First-principles data

With PBEsol, we obtain for thallium(I) hexafluoroantimonate(1 0 0) surface (C2/m, #12) (d_slab = 7.6 Å) a surface energy of 0.05 J/m2.
With PBEsol+SOC, we obtain for a Nb atom occupying a Zn lattice site (Nb_{Zn}) in indium gallium zinc oxide (R3m, #160) (1 out of 4) (remark: doubtful: the moment doesn't fit the electron count, so bands are partly filled on this k-mesh) a net spin moment of the cell of 1.883 μB, a largest spin moment on one atom of 1.306 μB and a largest orbital moment on one atom, in size of 0.075 μB.
Calculations on a thin (110)-oriented layer of RuPtNi2Al2 intermetallic (thickness ~8 Å, Cu replacing the outermost Al atoms) with PBEsol yield a work function of 5.07 eV.
With PBEsol+DMFT, we obtain for the (1 0 0) facet of barium manganese iron phosphide BaMnFeP2 (I-4m2, #119) (d_slab = 3.8 Å) a theoretical band gap of 0.00 eV.
Calculations on a Te atom occupying an I lattice site (Te_{I}) in Tl6SI4 (P4/mnc, #128) (1 out of 16) with CAM-B3LYP yield a net spin moment of the cell of 1 μB and a largest spin moment on one atom of 0.510 μB.
With r²SCAN+D3(BJ)-ATM, we obtain for In4GaN5 (Imm2) a theoretical gap between filled and empty levels of 0.140 eV.
Calculations on La2NiIn10 intermetallic (I4/mmm, #139) with vdW-DF-cx (remark: doubtful) yield a density of states within about 0.4 eV of the Fermi level of 0.490 states/eV per atom.
With PBEsol, we obtain for a thin (111)-oriented layer of EuPd3 intermetallic (thickness ~7 Å, La replacing the outermost Eu atoms) a work function of 3.69 eV.
With PET-OMat-S (machine-learned potential), we obtain for the (100) surface of Mg3Ru (I4/mmm) (8.2 Å film) a surface energy of 0.91 J/m2.
Calculations on Cl substituting for C (next to 3 Hf and 3 Zr) in Hf3Zr2C2N3 (Cm) (1 in 6) with PBEsol yield a substitution energy of 1.46 eV.
Calculations on a (10-10) film of LaScPd2Ga2 (about 12 Å thick, with In for the outermost Ga) with HSE06 yield a work function of 4.35 eV.
With r²SCAN+rVV10, we obtain for CrSeBr (P3m1) (remark: doubtful) a mean electron mass of 0.91 m_e.
With r2SCAN, we obtain for a neutral Co monovacancy (V_{Co}) (site 3 of 3) in IrCo6Pt intermetallic (Pmmm, #47) (32-atom supercell) a density of states within about 0.4 eV of the Fermi level of 0.931 states/eV per atom, a spin polarisation near the Fermi level of -57.80 %, a net spin moment of the cell of 48.04 μB and a largest spin moment on one atom of 2.035 μB.
With PBEsol, we obtain for a neutral Cu monovacancy (V_{Cu}) (site 3 of 3) in Sr2LaCu9 intermetallic (C2/m, #12) (36-atom supercell, referenced to the pure elements) a defect formation energy of 0.96 eV.
With HSE06, we obtain for a neutral H interstitial defect (H_{i}) in strontium iridium silicide SrIrSi (P4/nmm, #129) (24-atom supercell) a density of states within about 0.4 eV of the Fermi level of 0.360 states/eV per atom.
Calculations on SnSi4C5 (Cm, #8) with r2SCAN yield a lattice constant a of 10.53 Å, a lattice constant b of 3.168 Å and a lattice constant c of 7.787 Å.
Calculations on Mg2AlGaS5 (C2/m) with revTPSS yield a theoretical band gap of 1.74 eV.
With LDA, we obtain for the calcium cobalt silicide Ca3Co4Si4 (I-42m, #121) a density of states within about 0.4 eV of the Fermi level of 0.542 states/eV per atom.
Calculations on the (010) surface of Ir2Al8Ge (C2/m) (21.4 Å film) with PBEsol yield a theoretical band gap of 0.00 eV.
With HISS+SOC, we obtain for a thin (100)-oriented layer of LaIrAl3 intermetallic (thickness ~9 Å, Ge replacing the outermost Al atoms) a work function of 4.09 eV.
Calculations on the (110) surface of Li2UBr6 (C2/m) (11.4 Å film) with r²SCAN+SOC (remark: doubtful: it includes the strain energy of another functional's geometry) yield a surface energy of 0.04 J/m2.
Calculations on Ag substituting for Cu in AuCuGa2O4 (P-6m2) (1 in 4) with HSE06 yield a theoretical widest gap near the Fermi level of 1.372 eV and a theoretical gap between filled and empty levels of 1.372 eV.
Calculations on a (010) film of Cu2SiS3 (about 11 Å thick (on the ordered crystal's own axes), with O for the outermost S) with HSE06 yield a theoretical band gap of 1.44 eV.
Calculations on the zirconium molybdenum germanide Zr4MoGe3 (I4/mcm, #140) with PBEsol yield an energy of formation of -0.78 eV/atom.